Simulation summary

DFT (r2SCAN) predicts that InNaS2 (space group R-3m) has an energy of formation of -1.1 eV per atom. r2SCAN + SOC predicts that GaCd2AgSe4 (space group Pm) (remark: The undoped crystal's own electrons and holes change the coefficient by 10 μV/K or more up to 10²⁰ per cm³ at 300 K, up to 10²⁰ at 600 K and up to 10²⁰ at 900 K, and the second set's often at heavier doping and lower temperature too. Those values, of which some even have their sign reversed, hang on the gap, and on giving electrons and holes the same relaxation time. r2SCAN usually makes a gap too narrow. HSE06 gives these bands a gap of 0.02 eV) has a undoped conductivity over relaxation time (300 K) of 3.4 ×10¹⁸ per Ω m s, a undoped conductivity over relaxation time (600 K) of 7.9 ×10¹⁸ per Ω m s and a undoped conductivity over relaxation time (900 K) of 12 ×10¹⁸ per Ω m s. r2SCAN+U predicts that Mg4FeO5 (space group P-1) has a rms displacement along one axis at 0 K (Mg) of 0.047 Å, a rms displacement along one axis at 0 K (Fe) of 0.039 Å and a rms displacement along one axis at 0 K (O) of 0.052 Å. DFT (r2SCAN) predicts that Pt3In2 (space group P63/mmc) has a mean phonon frequency (Pt) of 107 cm-1 and a mean phonon frequency (In) of 130 cm-1. HSE06 + SOC predicts that conduction electrons in ScSb3S6 (space group P2_1/m) has a Seebeck coefficient at 300 K (doping 1e+18 per cm³) of -495 μV/K, a Seebeck coefficient at 300 K (doping 1e+19 per cm³) of -298 μV/K, a Seebeck coefficient at 300 K (doping 1e+20 per cm³) of -112 μV/K and a Seebeck coefficient at 300 K (doping 1e+21 per cm³) of -20 μV/K. HSE06 + SOC predicts that conduction electrons in CrO2F2 (space group P2_1/c) (remark: The electrons are so heavy that they may hop rather than move in bands, which the calculation assumes) has a Seebeck coefficient at 600 K (doping 1e+18 per cm³) of -838 μV/K, a Seebeck coefficient at 600 K (doping 1e+19 per cm³) of -640 μV/K, a Seebeck coefficient at 600 K (doping 1e+20 per cm³) of -441 μV/K and a Seebeck coefficient at 600 K (doping 1e+21 per cm³) of -243 μV/K. DFT (r2SCAN) gives Zn2Ca2As3 (space group C2/m) (at 300 K) a median free path (heat carriers) of 20 nm, a median speed (heat carriers) of 2.4 km/s and a median lifetime (heat carriers) of 8.3 ps. HSE06 + SOC gives holes in Y2Ti2O5Se2 (space group I4/mmm) a Seebeck coefficient at 300 K (doping 1e+18 per cm³) of 471 μV/K, a Seebeck coefficient at 300 K (doping 1e+19 per cm³) of 273 μV/K, a Seebeck coefficient at 300 K (doping 1e+20 per cm³) of 85 μV/K and a Seebeck coefficient at 300 K (doping 1e+21 per cm³) of 56 μV/K. r2SCAN + SOC predicts that ZnGa2SiAs4 (space group I-42m) has a undoped Seebeck coefficient with scattering by density of states (600 K) of -838 μV/K and a undoped Seebeck coefficient with scattering by density of states (900 K) of -568 μV/K. DFT (r2SCAN) predicts that TiAl2MgO6 (space group R3) has a largest Pockels coefficient of 3.61 pm/V, a largest n3r of 25.6 pm/V and a largest n3r over the permittivity along the field of 1.70 pm/V. HSE06 + SOC predicts that conduction electrons in olivine-type Ca2SiS4 has a highest power factor over relaxation time (300 K) of 8.7 ×10¹⁰ W/(m K² s), a highest power factor over relaxation time (600 K) of 17 ×10¹⁰ W/(m K² s) and a highest power factor over relaxation time (900 K) of 26 ×10¹⁰ W/(m K² s). r2SCAN + SOC predicts that conduction electrons in ordered Cd0.5Zn0.5Se (space group R3m) has a Seebeck coefficient at 900 K (doping 1e+18 per cm³) of -365 μV/K, a Seebeck coefficient at 900 K (doping 1e+19 per cm³) of -182 μV/K and a Seebeck coefficient at 900 K (doping 1e+20 per cm³) of -64 μV/K.